First-principles data

isolated slab with 8 metal-atom layers built from bulk ferroelectric Pca21 HfO2 in the (011) orientation, polar axis ∥ c, adsorbate-free, P+ and P− faces refer to the as-cut slab
functional: one-shot HSE06 on r2SCAN+rVV10 orbitals and geometries
remark: not checked against measurements; the film left that phase as it relaxed, and what it became depends on the search
surface excess energy per unit area relative to the parent crystal, averaged over both sides: 1.325 J m-2
energy measured from that of the bulk P21/c monoclinic structure: 455.8 meV per cation